DFT results

Formula	Space group	System	Method	Remark	Solution energy (against bulk Fe) [eV]
hexagonal tantalum(III) nitride (TaN)	P-62m	interstitial Fe (Fe_i)	optB86b-vdW on r²SCAN geometries	not checked against measurements; may not be converged with the cell's size	5.88